Task: estimate the HSE06 result for Pb3Zr5Se (No. 193).
Answer: density of states N(E) averaged over approximately EF ± 0.4 eV 0.369 states/eV per atom

Task: estimate the AM05 result for WTiP2 (No. 164).
Answer: density of states N(E) averaged over approximately EF ± 0.4 eV 0.468 states/eV per atom

Q: What does LDA give for GaTi3 (No. 223)?
A: The density of states N(E) averaged over approximately EF ± 0.4 eV is 1.326 states/eV per atom.

Q: What does rev-vdW-DF2 give for Sn2PtS4Se2 (Cm)?
A: The hole effective mass (harmonic mean over directions) is 0.512 mₑ.

Task: estimate the PBEsol result for NiRu3Co4Si3Ge (Pm) (remark: doubtful: the cell and its end members may not have kept one structure).
Answer: alloy formation enthalpy from the Pm parent compounds Ru4Co4Si3Ge and Ni4Co4Si3Ge -1.995 meV/atom

Task: estimate the rev-vdW-DF2 result for substitutional Ba on the Sr site (9-fold site) in Nb3Sr4O10 (No. 139) (1/8 substitution) (remark: doubtful: it includes the strain energy of another functional's geometry).
Answer: substitutional energy 0.29 eV

Task: estimate the PBEsol result for BeCuSeTe (Cc).
Answer: heat of formation -0.26 eV/atom

Task: estimate the HSE06 result for a (11-20)-oriented film of PdRbF6 (film thickness ~8 Å, plane indexed on the ordered lattice).
Answer: calculated energy gap 0.00 eV